Computed values

chlorine-modified germanium (100) (starting surface: clean, p(2×2) asymmetric dimers, amount added: 9.4 atoms/nm²), recoil ejection of GeCl3 from the surface, kick along the outward normal to the group GeCl3 as a whole, which has 1 Ge-Ge bond to the surface and whose Ge lies 1.39 Å below the highest atom, 1.28 nm² cell at 0 K, one trajectory after a recoil of 2.729 eV by r2SCAN molecular dynamics (remark: may be off, as the trajectory didn't conserve energy well) => greatest force pulling the GeCl3 back 1.54 eV/Å, rise of the GeCl3 at the greatest force 0.820 Å, angle of its flight from the normal (as the GeCl3 comes clear) 37 degrees, kinetic energy of its lateral motion (as the GeCl3 comes clear) 0.04 eV, kinetic energy of its rotation and vibration (as the GeCl3 comes clear) 0.02 eV, kinetic energy of the slab (as the GeCl3 comes clear) 0.18 eV